{"compound": "reaction (CH3)2NNH2* → N(CH3)2* + NH2* on Ru(0001) precovered with 1.9 (MeCp) per nm²", "system": "slab area 1.59 × 10⁻¹⁴ cm² per cell", "method": "r²SCAN+rVV10//rev-vdW-DF2", "remark": "the same calculation in rev-vdW-DF2 missed its lab check on clean surfaces' barriers; the clean surface's cell may differ in width", "transition-state destabilisation relative to the clean surface, both energies referenced to the gas (positive = less stable) [eV]": 0.54}
{"compound": "reaction Ir(MeCp)(cod)* → Ir(cod)* + (MeCp)* on Ir(211) precovered with 5.5 H per nm²", "system": "1.82 nm² cell, cod: 1,5-cyclooctadiene", "method": "RPBE//rev-vdW-DF2", "remark": "it binds differently on the clean surface", "transition-state destabilisation relative to the clean surface, both energies referenced to the gas (positive = less stable) [eV]": 1.03}